{"compound": "Ge(111), with one H on each top Ge atom", "system": "etch step (*Ge)GeF3 + HF(g) → *GeH + GeF4(g) (HF breaking the last Ge-Ge back bond; once the site has reacted with 2 HF), 1.25 nm² cell", "method": "RPBE//r2SCAN+rVV10", "remark": "not checked against measurements; may include the relief of strain in an etched pit; other bonds change too; the product probably lies well above its usual form", "reaction energy (from the separated reactants to the separated products) [eV]": 0.74}